First-principles data

compound & case & theory & shortest bond from adsorbate N to surface Y [Å] & shortest bond from adsorbate Ti to surface O [Å] & largest change in Ti-N bond length on adsorption [Å] & largest change in C-N bond length on adsorption [Å] & largest change in C-H bond length on adsorption [Å] \\
\hline
Ti(NMe2)4 adsorbed on fluorinated bixbyite Y2O3(111), with 3.1 bridging F per nm² & adsorbed as the whole molecule, 0.52 per square nanometre & r²SCAN+rVV10 & 2.57 & 2.07 & 0.159 & 0.021 & 0.013 \\